- diffusion of the Ni self-interstitial along the (011) twin boundary in MnP-type NiSi: GGA-PBEsol (remark: not checked against measurements) migration barrier along [100] 1.28 eV, migration barrier along [01-1] 1.19 eV
- adsorbed Ta atom on the Si termination of C40 TaSi2(10-11), surface reconstructed within the as-cleaved cell, lowest-energy structure found: RPBE (remark: the same calculation in r2SCAN missed its lab check on pure metals' adatoms; its lowest form is Ta on Si's site plus Si adatom; a lower path may exist) migration barrier along [010] 1.41 eV, activation energy Q for [010] diffusion, formation plus migration, at exact stoichiometry and 300 °C 2.84 eV, energy of the saddle point for diffusion in the [010] direction with respect to the unreconstructed defect 1.24 eV, hopping barrier across [010] 1.51 eV, total activation energy of diffusion (E_form + E_mig), direction perpendicular to [010], stoichiometric crystal at 300 °C 2.94 eV, migration barrier across [010] relative to the lowest metastable state on the path 1.35 eV
- wurtzite BeO, V(O)-mediated N(O) diffusion, path: the lowest for long-range travel within one plane, charge +1: r2SCAN meta-GGA (remark: not checked against measurements) E_mig 2.56 eV
- Al2 Cu1 in I4/mcm, vacancy-mediated molybdenum diffusion, substitutional on the Al site, paired with V_Al: RPBE on r2SCAN geometries (remark: not checked against measurements; activation energies built on it missed their lab check) barrier to migration parallel to the (110) plane 1.22 eV, upper bound on the migration barrier for three-dimensional diffusion 2.43 eV, energy of the highest solute–vacancy exchange transition state above the lowest-energy solute–vacancy pair 1.22 eV
- Nb1 Si2 in P6222, Nb(i) defect: r2SCAN meta-GGA (remark: this method missed its lab check on diffusion in compounds; a lower path may exist) migration barrier perpendicular to the c axis 1.25 eV, sum of defect formation energy and basal-plane migration barrier, stoichiometric crystal at 300 °C 7.12 eV
- Si2 Ti1 in Fddd, interstitial molybdenum diffusion, c > b > a: RPBE on r2SCAN geometries (remark: not checked against measurements) barrier to long-range 3D migration 1.17 eV, solution energy at the highest saddle point, relative to bulk Mo 3.85 eV, true interstitial energy above the ground-state configuration on a host lattice site 0.17 eV, diffusion barrier between interstitial sites, excluding paths that rest on a host atom's site 1.01 eV
- rock-salt TiC in Fm-3m, interstitial hydrogen diffusion, path: the lowest for long-range travel: RPBE (remark: not checked against measurements) E_mig 0.50 eV, pressure derivative of the migration barrier, dE_m/dP -1.2 Å^3, ∂Em/∂ε_biax in the (001) plane, tensile strain positive 28 meV/%, strain derivative of the migration barrier for uniaxial stress along [100] (tensile strain positive) 11 meV/%
- Ru vacancy at the Al-terminated RuAl(111) surface (CsCl structure), ideal surface with the energetically preferred termination: r2SCAN meta-GGA (remark: this method missed its lab check on pure metals' adatoms; this ideal face wouldn't be stable in equilibrium; uses lower magnetic states in which it wasn't relaxed) energy barrier to migration 2.05 eV
- diffusion of the O vacancy in bulk rock-salt MgO, Q = 0: HSE06 hybrid DFT (remark: not checked against measurements; not relaxed in its magnetic state) E_mig 4.75 eV
- alpha-Al2O3 in R-3c, Si migration by the interstitial mechanism, path: the lowest for long-range travel, charge +4: GGA-PBEsol (remark: depends on the cell's size; not checked against measurements) E_mig 2.73 eV
- Ga1 In1 O4 Zn1 in P2/m, interstitial iron diffusion, with its cations ordered, path: the lowest for long-range travel along one line, charge +3: r2SCAN meta-GGA (remark: not checked against measurements) E_mig 1.19 eV, pressure derivative of the migration barrier, dE_m/dP 0.3 Å^3
- Ru2Si in Pnma, Ru-Si divacancy: r2SCAN meta-GGA (remark: this method missed its lab check on diffusion in compounds; its lowest form is 2 × Ru vacancy plus Ru on Si's site; a lower path may exist; uses lower magnetic states in which it wasn't relaxed) energy barrier for migration in the a direction, Em 2.18 eV, Ea for diffusion ∥ a, including the formation energy, stoichiometric material at 300 °C 5.61 eV, diffusion barrier along [100] with the lowest metastable state along the pathway as the energy zero 1.78 eV, saddle-point energy relative to the unreconstructed defect, along a 1.64 eV, migration energy along the b axis 2.09 eV, Qb (formation plus migration), stoichiometric composition at 300 °C 5.52 eV
- Ta in Im-3m, V(Ta)-mediated Cu(Ta) diffusion, path: the lowest for long-range travel: GGA-PBEsol E_mig 1.05 eV
- Al surface vacancy on CuAl(110) (C2/m, Al-terminated), lowest-energy termination of the ideal cut, indices refer to the β = 125° cell: RPBE (remark: the same calculation in r2SCAN missed its lab check on pure metals' adatoms; a lower form of the defect may exist; this ideal face wouldn't be stable in equilibrium; the path runs obliquely to this direction) migration barrier along [1-10] 0.69 eV, activation energy Q for [1-10] diffusion, formation plus migration, at exact stoichiometry and 300 °C 0.91 eV, hopping barrier across [1-10] 0.69 eV, total activation energy of diffusion (E_form + E_mig), direction perpendicular to [1-10], stoichiometric crystal at 300 °C 0.91 eV
- single vacancy on the (10-12) face of hexagonal close-packed ruthenium, ideal surface with the energetically preferred termination: GGA-PBEsol (remark: the same calculation in r2SCAN missed its lab check on pure metals' adatoms) migration barrier along [010] 1.24 eV, diffusion activation energy (formation + migration) along [010] 2.11 eV, hopping barrier across [010] 2.38 eV, E_f + Em for diffusion perpendicular to [010] 3.25 eV
- vacant Si site on the (0001) surface of C40-phase VSi2 with mixed Si/V termination, bulk-terminated surface: RPBE (remark: the same calculation in r2SCAN missed its lab check on pure metals' adatoms; its lowest form is V vacancy plus V on Si's site; uses lower magnetic states in which it wasn't relaxed; this ideal face wouldn't be stable in equilibrium) activation barrier for surface hopping along the faster of two axes at right angles 0.44 eV, activation energy of diffusion, formation plus migration (along the faster of two perpendicular surface axes, stoichiometric crystal at 300 °C) 1.35 eV, migration barrier counted from the lowest metastable state on its path (along the faster of two perpendicular surface axes) 0.44 eV, E_mig along the slower of two orthogonal surface directions 0.83 eV, activation energy of diffusion, formation plus migration (along the slower of two perpendicular surface axes, stoichiometric crystal at 300 °C) 1.74 eV, migration barrier counted from the lowest metastable state on its path (along the slower of two perpendicular surface axes) 0.83 eV